First-principles data

Within DFT (PBEsol), a neutral Sc vacancy (site 1 of 2) in ordered Sc0.8In0.2N (R-3m, rhombohedral) (30-atom cell, μi = μi(pure element)) (remark: doubtful) is found to have a defect formation energy of 9.74 eV.
The (101) facet of La3Zn2 (I4/mmm, tetragonal) (11.0 Å thick film) was studied in hybrid DFT (HSE06), where its calculated E_gap equals 0.00 eV.
K2AgAuSe2 (Amm2, orthorhombic) was studied in DFT (PBEsol), where its atomic volume equals 26.7 Å3/atom.
Within DFT (r2SCAN), ordered SrCu2Sn0.5Ge1.5 (P-4m2, tetragonal) is found to have a DOS near EF (about ±0.4 eV) of 0.399 states/eV per atom.
Cu substituting for Zn in LaAu4ZnAl2 (R-3m) (1 in 4) was studied in DFT (PBEsol), where its DOS near EF (about ±0.4 eV) equals 0.390 states/eV per atom.
A neutral O vacancy (next to 1 Ca and 1 Sn) in Ba3CaSn2O9 (P-3m1, trigonal) (30 atoms per supercell) was studied in DFT (PBEsol), where its DOS near EF (about ±0.4 eV) equals 0.643 states/eV per atom.
Within r2SCAN+D3(BJ), a neutral W vacancy (next to 6 Se) in W3MoSSe7 (Cm) (24-atom cell) is found to have an average outward displacement of the defect's nearest neighbors of 0.009 Å and a largest displacement of a host atom of 0.490 Å.
Ca3V2O8 (C2/m) was studied in DFT (r2SCAN), where its electron band mass equals 2.12 m_0.
CuHg2GaS4 (I-4, tetragonal) was studied in SevenNet-0 (machine-learned potential), where its B0 equals 58 GPa.
Within DFT (PBEsol), the (100) facet of MgGa2GeN4 (I-42m, tetragonal) (11.4 Å thick film) is found to have a surface energy γ of 3.12 J/m^2.
Within DFT (PBEsol), a neutral Mo vacancy (3-fold site) in Ta3Mo3Al2C4 (P-3m1, trigonal) (48 atoms per supercell) is found to have a DOS near EF (about ±0.4 eV) of 0.414 states/eV per atom.
Within hybrid DFT (HSE06), a neutral native Ge interstitial in AcMoGeO6 (P312, trigonal) (27 atoms per supercell) (remark: doubtful) is found to have a net magnetic moment of the simulation cell (spin only) of 3 Bohr magnetons and a largest local magnetic moment (spin contribution) of 1.650 Bohr magnetons.
Within MACE-MPA-0 (machine-learned potential), Ti4Ta4W3 (C2/m, monoclinic) is found to have a modulus of rigidity (Hill average) of 51.91 GPa, a VRH Young's modulus of 141.6 GPa, a Poisson's ratio (Voigt–Reuss–Hill average) of 0.364, an isotropic aggregate VP of 4.317 km/s, a transverse elastic wave velocity in the polycrystal of 1.998 km/s and a θD^el of 260.5 K.
Bi-site As in Ti4SnBiN2 (P-6m2, hexagonal) (1-in-4 replacement) was studied in DFT (r2SCAN), where its DOS near EF (about ±0.4 eV) equals 0.553 states/eV per atom.
Within rev-vdW-DF2, P substituting for O in Li8IrO6 (R-3) (16.7% P) is found to have a DOS near EF (about ±0.4 eV) of 0.244 states/eV per atom, a spin polarisation near the Fermi level of -2.79 %, a net magnetic moment of the simulation cell (spin only) of 1.729 Bohr magnetons and a largest local magnetic moment (spin contribution) of 0.521 Bohr magnetons.
The (100) facet of HfNi2Cu (I4/mmm, tetragonal) (3.8 Å thick film) was studied in AM05, where its electron work function equals 3.65 eV.
A neutral Sb antisite on the In site (site 3 of 3) in ordered In0.75Al0.25P0.25Sb0.75 (Pmm2, orthorhombic) (32-atom cell, μi = μi(pure element)) was studied in hybrid DFT (HSE06) (remark: doubtful: it includes the strain energy of another functional's geometry), where its defect formation energy equals 1.95 eV.
A sheet of BSe (R-3m) (1 layer) was studied in r2SCAN+rVV10, where its CBM depth below vacuum equals 2.67 eV.
A neutral In antisite on the Ca site in Ca2Pt3InGa4 (P-4m2, tetragonal) (30 atoms per supercell) was studied in HISS, where its DOS near EF (about ±0.4 eV) equals 0.352 states/eV per atom.
A neutral Mg vacancy in MgYSn2 (I-42m, tetragonal) (32 atoms per supercell) was studied in hybrid DFT (HSE06), where its DOS near EF (about ±0.4 eV) equals 0.284 states/eV per atom.
V4Cr3Mo2 (Cm, monoclinic) was studied in SevenNet-l3i5 (machine-learned potential), where its enthalpy of formation equals -0.09 eV per atom.
Within DFT (PBEsol), Ti2V3Si4 (P21/c, monoclinic) is found to have a lowest zone-centre optic mode frequency (negative when imaginary) of 151.4 cm-1.
The (001) facet of BaZnSn2 (Cmcm, orthorhombic) (7.1 Å thick film) was studied in r2SCAN+SOC (remark: doubtful: it includes the strain energy of another functional's geometry), where its surface energy γ equals 0.62 J/m^2.
Within DFT (PBEsol), ZnPb3Si2 (Pn-3m, cubic) is found to have an enthalpy of formation of 0.40 eV per atom.